Computed values

crystal  space group  method  result
FrIF2  R-3m  r2SCAN  field gradient Vzz (Fr) 25.2 ×10²¹ V/m²; field gradient's asymmetry (Fr) 0.00; field gradient Vzz (I) 203 ×10²¹ V/m²; field gradient's asymmetry (I) 0.00; quadrupole coupling size (I) 3385 MHz; highest NQR line (I) 1015 MHz
trigonal UCu₂P₂  P3̄m1  r2SCAN  field gradient Vzz (Cu) 0.76 ×10²¹ V/m²; field gradient's asymmetry (Cu) 0.00; quadrupole coupling size (Cu) 4.06 MHz; highest NQR line (Cu) 2.03 MHz; field gradient Vzz (P) -0.19 ×10²¹ V/m²; field gradient's asymmetry (P) 0.00